{"formula": "KTlBr2", "sg": "P-3m1", "case": "(11-20) surface, 6.8 Å film", "xc": "PBEsol", "surface energy γ [J m-2]": 0.2}
{"formula": "zinc-blende MgSe", "case": "(110) slab, 10.5 Å film", "xc": "PBE+D3(BJ)+SOC", "electron affinity χ [eV]": 3.4}
{"formula": "Li8SO3", "sg": "No. 221", "xc": "r²SCAN", "ε(0)": 9}
{"formula": "Li2AuP", "sg": "No. 194", "case": "(0001) slab, 3.9 Å film", "xc": "r2SCAN+SOC", "remark": "doubtful: the gap is so narrow that the bands may be crossed or inverted", "calculated minimum direct band gap [eV]": 0.101}
{"formula": "Na2Li2Se3S", "sg": "No. 156", "xc": "revPBE", "atomic volume [Å³ per atom]": 24}
{"formula": "TiNiGeSi", "sg": "No. 31", "case": "(100) slab, 3.9 Å film", "xc": "RPBE", "calculated band gap [eV]": 0.0}
{"formula": "NaLi2C3", "sg": "No. 44", "xc": "optB88-vdW", "calculated band gap [eV]": 3.6}
{"formula": "1T-PtSe2", "case": "two-dimensional crystal, 1 layer", "xc": "PBE+D3(BJ)", "electron affinity χ [eV]": 4.3}
{"formula": "hafnon (HfSiO4)", "case": "Bi_Hf, 1 in 6", "xc": "LDA", "lattice parameter a [Å]": 6.577, "unit cell dimension c [Å]": 5.983, "average distance from the dopant site to its 8 nearest neighbors [Å]": 2.267, "change in average atomic volume [%]": 2.177}
{"formula": "CoSn2", "sg": "I4/mcm", "case": "(101) surface, 8.3 Å film", "xc": "PBE", "DOS within ~0.2 eV of EF [states/eV per atom]": 0.740}
{"formula": "Mg2CdZnO4", "sg": "No. 25", "xc": "r²SCAN", "electron effective mass [m_e]": 0.28}
{"formula": "In6PSb5", "sg": "No. 164", "xc": "PBE", "remark": "without LO-TO splitting", "highest Γ-point phonon frequency [1/cm]": 147}